First-principles data

According to TASK, the (010) surface plane of Ba2 Br2 C1 N2 (C2/m, No. 12) (6.9 Å slab) has an IP of 4.52 eV.
At the TPSS level, the (100) surface plane of Bi1 K1 O2 (C2/c, No. 15) (15.9 Å slab) shows an IP of 5.13 eV.
At the HSE level, the (100) surface of In5Cl3I2 (C2/m) (19.0 Å film) shows an IP of 5.48 eV.
According to TM, a (010) film of K1 Li2 Sb1 (≈14-Å-thick layer with the outermost Li substituted by Na, indices in the ordered crystal's lattice basis) has an IP of 2.05 eV.